Calculated properties

Calculations on Ge5Sn3 (P3m1) (+0.5% equibiaxial strain in (0001)) with DFT (PBE) yield a mean atomic volume of 28.9 Å3/atom. Calculations on ZrTa4C5 (R-3m) (-3% biaxial strain in the (0001) plane) with DFT (PBEsol) yield a mean atomic volume of 10.8 Å3/atom. With MACE-MPA-0 (machine-learned potential), we obtain for Ba2MnO6V (P4/mmm) a mean atomic volume of 13.1 Å3/atom. With rev-vdW-DF2, we obtain for GeSnTe2 (P21/m) a mean atomic volume of 30.1 Å3/atom. Calculations on CuPt-ordered GaAlAs2 (R3m) with r²SCAN+D4 yield a mean atomic volume of 22.6 Å3/atom. With PBE+D3(BJ), we obtain for Sc2Sb2S3Te3 (Cm) a mean atomic volume of 26.7 Å3/atom. Calculations on Mn2SeTe (P2/m) (+3% uniaxial strain parallel to [001]) with DFT (r2SCAN) yield a mean atomic volume of 22.8 Å3/atom. Calculations on AsGa3InP3 (Cm) with DFT (PBEsol) yield a mean atomic volume of 21.9 Å3/atom.